First-principles data

K2(AsF6)F2 [C2/m]
functional: DFT (r2SCAN)
volume: 17 Å³/atom

triclinic C18H32O22Y2 [P-1, triclinic]
functional: r²SCAN+rVV10
volume: 10 Å³/atom

rhombohedral Ni2(OH)3Cl [R-3m, rhombohedral]
functional: r²SCAN+U
volume: 10 Å³/atom

Ag(O2)F2 [C2/m]
functional: r²SCAN+rVV10
volume: 15 Å³/atom